Computed values

cubic Ba2ZnSeO6 (Fm-3m); MN15; calculated E_gap: 4.07 eV
orthorhombic Nb2TaMo (Cmm2); optB88-vdW; calculated E_gap: 0.00 eV
hexagonal LaCu2Sn3 (P6/mmm); HSEsol; calculated E_gap: 0.00 eV
CsKPb2O3 (C2); HSE06 hybrid DFT; calculated E_gap: 2.58 eV